DFT results

## HfNiPtAl (F-43m, #216)
r²SCAN results
orbital-resolved DOS at E<sub>F</sub> for Hf 5d (eV⁻¹ per Hf atom): 0.66
orbital-resolved DOS at E<sub>F</sub> for Ni 3d (eV⁻¹ per Ni atom): 0.78
orbital-resolved DOS at E<sub>F</sub> for Pt 5d (eV⁻¹ per Pt atom): 0.31
orbital-resolved DOS at E<sub>F</sub> for Al 3p (eV⁻¹ per Al atom): 0.33

## Y<sub>2</sub>Pt<sub>9</sub>In (P4/mmm, #123)
r²SCAN results
orbital-resolved DOS at E<sub>F</sub> for Y 4d (eV⁻¹ per Y atom): 0.23
orbital-resolved DOS at E<sub>F</sub> for Pt 5d (eV⁻¹ per Pt atom): 0.79
orbital-resolved DOS at E<sub>F</sub> for In 5s (eV⁻¹ per In atom): 0.098
orbital-resolved DOS at E<sub>F</sub> for In 5p (eV⁻¹ per In atom): 0.15

## ScPd<sub>8</sub>Sb<sub>2</sub> (Immm, #71)
r²SCAN results
orbital-resolved DOS at E<sub>F</sub> for Sc 3d (eV⁻¹ per Sc atom): 0.34
orbital-resolved DOS at E<sub>F</sub> for Pd 4d (eV⁻¹ per Pd atom): 0.19
orbital-resolved DOS at E<sub>F</sub> for Sb 5s (eV⁻¹ per Sb atom): 0.062
orbital-resolved DOS at E<sub>F</sub> for Sb 5p (eV⁻¹ per Sb atom): 0.45

## Ba<sub>2</sub>Pt<sub>6</sub>SiAs (R-3m, #166)
r²SCAN results
orbital-resolved DOS at E<sub>F</sub> for Ba 5d (eV⁻¹ per Ba atom): 0.28
orbital-resolved DOS at E<sub>F</sub> for Pt 5d (eV⁻¹ per Pt atom): 0.27
orbital-resolved DOS at E<sub>F</sub> for Si 3p (eV⁻¹ per Si atom): 0.39
orbital-resolved DOS at E<sub>F</sub> for As 4s (eV⁻¹ per As atom): 0.084
orbital-resolved DOS at E<sub>F</sub> for As 4p (eV⁻¹ per As atom): 0.15

## PdAu3 (I4/mmm)
r²SCAN results
orbital-resolved DOS at E<sub>F</sub> for Pd 4d (eV⁻¹ per Pd atom): 0.28
orbital-resolved DOS at E<sub>F</sub> for Au 5d (eV⁻¹ per Au atom): 0.10

## SrRh<sub>5</sub>As<sub>2</sub> (Immm, #71)
r²SCAN results
orbital-resolved DOS at E<sub>F</sub> for Sr 4d (eV⁻¹ per Sr atom): 0.17
orbital-resolved DOS at E<sub>F</sub> for Rh 4d (eV⁻¹ per Rh atom): 0.62
orbital-resolved DOS at E<sub>F</sub> for As 4s (eV⁻¹ per As atom): 0.046
orbital-resolved DOS at E<sub>F</sub> for As 4p (eV⁻¹ per As atom): 0.21

## Ba2Pd3As (Pmm2)
r²SCAN results
orbital-resolved DOS at E<sub>F</sub> for Ba 5d (eV⁻¹ per Ba atom): 0.24
orbital-resolved DOS at E<sub>F</sub> for Pd 4d (eV⁻¹ per Pd atom): 0.34
orbital-resolved DOS at E<sub>F</sub> for As 4s (eV⁻¹ per As atom): 0.030
orbital-resolved DOS at E<sub>F</sub> for As 4p (eV⁻¹ per As atom): 0.85

## TaNbIrPd (Pmmm, #47)
r²SCAN results
orbital-resolved DOS at E<sub>F</sub> for Ta 5d (eV⁻¹ per Ta atom): 0.83
orbital-resolved DOS at E<sub>F</sub> for Nb 4d (eV⁻¹ per Nb atom): 1.04
orbital-resolved DOS at E<sub>F</sub> for Ir 5d (eV⁻¹ per Ir atom): 0.36
orbital-resolved DOS at E<sub>F</sub> for Pd 4d (eV⁻¹ per Pd atom): 0.24

## Ni<sub>3</sub>IrGa (P2<sub>1</sub>/c, #14)
r²SCAN results
orbital-resolved DOS at E<sub>F</sub> for Ni 3d (eV⁻¹ per Ni atom): 0.84
orbital-resolved DOS at E<sub>F</sub> for Ir 5d (eV⁻¹ per Ir atom): 0.94
orbital-resolved DOS at E<sub>F</sub> for Ga 4s (eV⁻¹ per Ga atom): 0.061
orbital-resolved DOS at E<sub>F</sub> for Ga 4p (eV⁻¹ per Ga atom): 0.18

## MgCu<sub>4</sub>Ag (F-43m, #216)
r²SCAN results
orbital-resolved DOS at E<sub>F</sub> for Cu 3d (eV⁻¹ per Cu atom): 0.095
orbital-resolved DOS at E<sub>F</sub> for Ag 4d (eV⁻¹ per Ag atom): 0.038

## Cu<sub>5</sub>AuZn<sub>2</sub> (Pbam, #55)
r²SCAN results
orbital-resolved DOS at E<sub>F</sub> for Cu 3d (eV⁻¹ per Cu atom): 0.089
orbital-resolved DOS at E<sub>F</sub> for Au 5d (eV⁻¹ per Au atom): 0.073
orbital-resolved DOS at E<sub>F</sub> for Zn 3d (eV⁻¹ per Zn atom): 0.006

## ordered CuSe<sub>0.5</sub>S<sub>0.5</sub> (I-42d, #122)
r²SCAN results
orbital-resolved DOS at E<sub>F</sub> for Cu 3d (eV⁻¹ per Cu atom): 0.59
orbital-resolved DOS at E<sub>F</sub> for Se 4p (eV⁻¹ per Se atom): 1.12
orbital-resolved DOS at E<sub>F</sub> for S 3p (eV⁻¹ per S atom): 0.83

## Nb<sub>5</sub>Si<sub>3</sub>N (P6<sub>3</sub>/mcm, #193)
r²SCAN results
orbital-resolved DOS at E<sub>F</sub> for Nb 4d (eV⁻¹ per Nb atom): 0.54
orbital-resolved DOS at E<sub>F</sub> for Si 3p (eV⁻¹ per Si atom): 0.060
orbital-resolved DOS at E<sub>F</sub> for N 2p (eV⁻¹ per N atom): 0.076

## Y<sub>2</sub>Pt<sub>6</sub>Ga (C2/m, #12)
r²SCAN results
orbital-resolved DOS at E<sub>F</sub> for Y 4d (eV⁻¹ per Y atom): 0.39
orbital-resolved DOS at E<sub>F</sub> for Pt 5d (eV⁻¹ per Pt atom): 0.32
orbital-resolved DOS at E<sub>F</sub> for Ga 4s (eV⁻¹ per Ga atom): 0.066
orbital-resolved DOS at E<sub>F</sub> for Ga 4p (eV⁻¹ per Ga atom): 0.28

## ScZrAs<sub>2</sub> (R-3m, #166)
r²SCAN results
orbital-resolved DOS at E<sub>F</sub> for Sc 3d (eV⁻¹ per Sc atom): 0.44
orbital-resolved DOS at E<sub>F</sub> for Zr 4d (eV⁻¹ per Zr atom): 0.97
orbital-resolved DOS at E<sub>F</sub> for As 4s (eV⁻¹ per As atom): 0.006
orbital-resolved DOS at E<sub>F</sub> for As 4p (eV⁻¹ per As atom): 0.12

## Ba<sub>3</sub>ZnP<sub>3</sub> (Cmce, #64)
r²SCAN+rVV10 results
orbital-resolved DOS at E<sub>F</sub> for Ba 5d (eV⁻¹ per Ba atom): 0.24
orbital-resolved DOS at E<sub>F</sub> for Zn 3d (eV⁻¹ per Zn atom): 0.060
orbital-resolved DOS at E<sub>F</sub> for P 3p (eV⁻¹ per P atom): 1.49

## Nb3V3Sn2 (Pmm2)
r²SCAN results
orbital-resolved DOS at E<sub>F</sub> for Nb 4d (eV⁻¹ per Nb atom): 0.86
orbital-resolved DOS at E<sub>F</sub> for V 3d (eV⁻¹ per V atom): 1.34
orbital-resolved DOS at E<sub>F</sub> for Sn 5s (eV⁻¹ per Sn atom): 0.021
orbital-resolved DOS at E<sub>F</sub> for Sn 5p (eV⁻¹ per Sn atom): 0.18

## La<sub>2</sub>Mg<sub>4</sub>IrCu (Amm2, #38)
r²SCAN results
orbital-resolved DOS at E<sub>F</sub> for La 5d (eV⁻¹ per La atom): 0.91
orbital-resolved DOS at E<sub>F</sub> for La 4f (eV⁻¹ per La atom): 0.098
orbital-resolved DOS at E<sub>F</sub> for Ir 5d (eV⁻¹ per Ir atom): 0.30
orbital-resolved DOS at E<sub>F</sub> for Cu 3d (eV⁻¹ per Cu atom): 0.047

## Y<sub>4</sub>Ir<sub>2</sub>InGe<sub>4</sub> (C2/m, #12)
r²SCAN results
orbital-resolved DOS at E<sub>F</sub> for Y 4d (eV⁻¹ per Y atom): 0.61
orbital-resolved DOS at E<sub>F</sub> for Ir 5d (eV⁻¹ per Ir atom): 0.76
orbital-resolved DOS at E<sub>F</sub> for In 5s (eV⁻¹ per In atom): 0.028
orbital-resolved DOS at E<sub>F</sub> for In 5p (eV⁻¹ per In atom): 0.33
orbital-resolved DOS at E<sub>F</sub> for Ge 4s (eV⁻¹ per Ge atom): 0.020
orbital-resolved DOS at E<sub>F</sub> for Ge 4p (eV⁻¹ per Ge atom): 0.25

## SrMg<sub>2</sub>Ni<sub>9</sub> (R-3m, #166)
r²SCAN results
orbital-resolved DOS at E<sub>F</sub> for Sr 4d (eV⁻¹ per Sr atom): 0.26
orbital-resolved DOS at E<sub>F</sub> for Ni 3d (eV⁻¹ per Ni atom): 0.85

## MnCu<sub>2</sub>Al<sub>3</sub> (P4/mmm, #123)
r²SCAN results
orbital-resolved DOS at E<sub>F</sub> for Mn 3d (eV⁻¹ per Mn atom): 0.50
orbital-resolved DOS at E<sub>F</sub> for Cu 3d (eV⁻¹ per Cu atom): 0.052
orbital-resolved DOS at E<sub>F</sub> for Al 3p (eV⁻¹ per Al atom): 0.18

## FePt<sub>12</sub>Al<sub>3</sub> (P4/mmm, #123)
r²SCAN results
orbital-resolved DOS at E<sub>F</sub> for Fe 3d (eV⁻¹ per Fe atom): 0.35
orbital-resolved DOS at E<sub>F</sub> for Pt 5d (eV⁻¹ per Pt atom): 0.78
orbital-resolved DOS at E<sub>F</sub> for Al 3p (eV⁻¹ per Al atom): 0.11

## Sc<sub>3</sub>FeGa<sub>3</sub>Sn<sub>2</sub> (P-62m, #189)
r²SCAN results
orbital-resolved DOS at E<sub>F</sub> for Sc 3d (eV⁻¹ per Sc atom): 0.22
orbital-resolved DOS at E<sub>F</sub> for Fe 3d (eV⁻¹ per Fe atom): 0.25
orbital-resolved DOS at E<sub>F</sub> for Ga 4s (eV⁻¹ per Ga atom): 0.010
orbital-resolved DOS at E<sub>F</sub> for Ga 4p (eV⁻¹ per Ga atom): 0.034
orbital-resolved DOS at E<sub>F</sub> for Sn 5s (eV⁻¹ per Sn atom): 0.002
orbital-resolved DOS at E<sub>F</sub> for Sn 5p (eV⁻¹ per Sn atom): 0.058

## Mn<sub>2</sub>Ga<sub>2</sub>Sn (C2/m, #12)
r²SCAN results
orbital-resolved DOS at E<sub>F</sub> for Mn 3d (eV⁻¹ per Mn atom): 0.45
orbital-resolved DOS at E<sub>F</sub> for Ga 4s (eV⁻¹ per Ga atom): 0.050
orbital-resolved DOS at E<sub>F</sub> for Ga 4p (eV⁻¹ per Ga atom): 0.18
orbital-resolved DOS at E<sub>F</sub> for Sn 5s (eV⁻¹ per Sn atom): 0.033
orbital-resolved DOS at E<sub>F</sub> for Sn 5p (eV⁻¹ per Sn atom): 0.19

## Ra<sub>2</sub>CdRuO<sub>6</sub> (Fm-3m, #225)
r²SCAN results
orbital-resolved DOS at E<sub>F</sub> for Ra 6d (eV⁻¹ per Ra atom): 0.095
orbital-resolved DOS at E<sub>F</sub> for Cd 4d (eV⁻¹ per Cd atom): 0.010
orbital-resolved DOS at E<sub>F</sub> for Ru 4d (eV⁻¹ per Ru atom): 1.94
orbital-resolved DOS at E<sub>F</sub> for O 2p (eV⁻¹ per O atom): 0.46

## CsCeFeSe<sub>3</sub> (Cmcm, #63)
r²SCAN+rVV10 results
orbital-resolved DOS at E<sub>F</sub> for Ce 5d (eV⁻¹ per Ce atom): 0.034
orbital-resolved DOS at E<sub>F</sub> for Ce 4f (eV⁻¹ per Ce atom): 0.91
orbital-resolved DOS at E<sub>F</sub> for Fe 3d (eV⁻¹ per Fe atom): 0.16
orbital-resolved DOS at E<sub>F</sub> for Se 4p (eV⁻¹ per Se atom): 0.012

## Sr<sub>3</sub>Pd<sub>6</sub>Sb<sub>5</sub> (Pmmn, #59)
r²SCAN results
orbital-resolved DOS at E<sub>F</sub> for Sr 4d (eV⁻¹ per Sr atom): 0.33
orbital-resolved DOS at E<sub>F</sub> for Pd 4d (eV⁻¹ per Pd atom): 0.29
orbital-resolved DOS at E<sub>F</sub> for Sb 5s (eV⁻¹ per Sb atom): 0.022
orbital-resolved DOS at E<sub>F</sub> for Sb 5p (eV⁻¹ per Sb atom): 0.49

## BaCu3In3 (Pmmn)
r²SCAN results
orbital-resolved DOS at E<sub>F</sub> for Ba 5d (eV⁻¹ per Ba atom): 0.46
orbital-resolved DOS at E<sub>F</sub> for Cu 3d (eV⁻¹ per Cu atom): 0.085
orbital-resolved DOS at E<sub>F</sub> for In 5s (eV⁻¹ per In atom): 0.057
orbital-resolved DOS at E<sub>F</sub> for In 5p (eV⁻¹ per In atom): 0.42

## Ca<sub>8</sub>PdSn<sub>2</sub> (C2/m, #12)
r²SCAN results
orbital-resolved DOS at E<sub>F</sub> for Ca 3d (eV⁻¹ per Ca atom): 0.28
orbital-resolved DOS at E<sub>F</sub> for Pd 4d (eV⁻¹ per Pd atom): 0.086
orbital-resolved DOS at E<sub>F</sub> for Sn 5s (eV⁻¹ per Sn atom): 0.005
orbital-resolved DOS at E<sub>F</sub> for Sn 5p (eV⁻¹ per Sn atom): 0.088

## TaNb<sub>14</sub>Sn (P4/mmm, #123)
r²SCAN results
orbital-resolved DOS at E<sub>F</sub> for Ta 5d (eV⁻¹ per Ta atom): 0.83
orbital-resolved DOS at E<sub>F</sub> for Nb 4d (eV⁻¹ per Nb atom): 1.05
orbital-resolved DOS at E<sub>F</sub> for Sn 5s (eV⁻¹ per Sn atom): 0.086
orbital-resolved DOS at E<sub>F</sub> for Sn 5p (eV⁻¹ per Sn atom): 0.30

## ScZr<sub>2</sub>Al (P4/mmm, #123)
r²SCAN results
orbital-resolved DOS at E<sub>F</sub> for Sc 3d (eV⁻¹ per Sc atom): 0.97
orbital-resolved DOS at E<sub>F</sub> for Zr 4d (eV⁻¹ per Zr atom): 1.25
orbital-resolved DOS at E<sub>F</sub> for Al 3p (eV⁻¹ per Al atom): 0.15

## Y<sub>6</sub>RuPd<sub>5</sub> (Cmmm, #65)
r²SCAN results
orbital-resolved DOS at E<sub>F</sub> for Y 4d (eV⁻¹ per Y atom): 0.56
orbital-resolved DOS at E<sub>F</sub> for Ru 4d (eV⁻¹ per Ru atom): 0.65
orbital-resolved DOS at E<sub>F</sub> for Pd 4d (eV⁻¹ per Pd atom): 0.18